At the HSE level, oxygen vacancy near the a-Al$_2$O$_3$/a-InGaZn$_4$O$_7$ interface (site with 2 Al and 2 Zn neighbors in amorphous Al$_2$O$_3$, 0.1 Å away from interface 1) (remark: one site in one model; one charge is only metastable; a nearby site is lower; a lower state of another sort isn't counted; not converged with the cell's size; a lower structure may be missing; this method missed its lab check; includes rebonding) shows a vertical CTL (+1 → +2) referenced to the VBM of a-InGaZn$_4$O$_7$ of 1.26 eV, a relaxation energy after the vertical transition from charge +1 to +2 of 2.01 eV and a configuration-coordinate difference ΔQ between the +2 and +1 charge states of 12.1 amu^½ Å.
At the HSE level, near-interfacial O_i defect in an a-HfO$_2$/a-InGaZn$_4$O$_7$ stack (0.5 Å into the amorphous InGaZn4O7 from interface 1, bonded to 1 Ga + 1 Hf + 1 O at charge 0, bonded to 1 Ga + 1 Hf + 2 Zn at charge -2) (remark: one site in one model; a metastable level; the glass itself may hold the carrier; this method missed its lab check; includes rebonding) shows a vertical CTL (-1 → -2) referenced to the VBM of a-InGaZn$_4$O$_7$ of 3.30 eV, a relaxation energy after the vertical transition from charge -1 to -2 of 1.59 eV, a vertical CTL (-2 → -1) referenced to the VBM of a-InGaZn$_4$O$_7$ of 0.47 eV, a relaxation energy after the vertical transition from charge -2 to -1 of 1.24 eV and a configuration-coordinate difference ΔQ between the -1 and -2 charge states of 7.4 amu^½ Å.